r2SCAN+U predicts that trigonal CdInNpBr6 [P-31c] has a number of 5f electrons per neptunium atom in filled states of 4.2, a Np 5f-band center vs. VBM (occupied states) of -0.41 eV, a number of 4p electrons per bromine atom in filled states of 5.4 and a Br 4p-band center vs. VBM (occupied states) of -2.44 eV.
r2SCAN+rVV10 predicts that trigonal Cs3Sb2Br3Cl6 [P-3m1] has a number of 5p electrons per cesium atom in filled states of 6.0, a Cs 5p-band center vs. VBM (occupied states) of -7.88 eV, a number of 5s electrons per antimony atom in filled states of 1.9, a Sb 5s-band center vs. VBM (occupied states) of -7.92 eV, a number of 5p electrons per antimony atom in filled states of 2.1 and a number of 4p electrons per bromine atom in filled states of 5.5.
DFT (r2SCAN) predicts that triclinic Mg5Ag4Zn2 [P-1] has a number of 4d electrons per silver atom in filled states of 9.9, an occupied Ag 4d band centre relative to EF of -5.50 eV, a number of 3d electrons per zinc atom in filled states of 10 and an occupied Zn 3d band centre relative to EF of -7.75 eV.
DFT (r2SCAN) predicts that FeNiRh6 [P4/mmm] has a number of 3d electrons per iron atom in filled states of 6.4, an occupied Fe 3d band centre relative to EF of -3.49 eV, a number of 3d electrons per nickel atom in filled states of 8.7, an occupied Ni 3d band centre relative to EF of -2.22 eV, a number of 4d electrons per rhodium atom in filled states of 8.2 and an occupied Rh 4d band centre relative to EF of -2.91 eV.